barium aluminum tin hydride BaAlSnH in P3m1, #156, (11-20) slab, 9.1 Å film
functional: HISS
VBM depth below vacuum: 4.1 eV

U3Ru2RhSn3 intermetallic in P-6, #174
functional: OFR2
remark: doubtful: it includes the strain energy of another functional's geometry
E_f: -0.3 eV/atom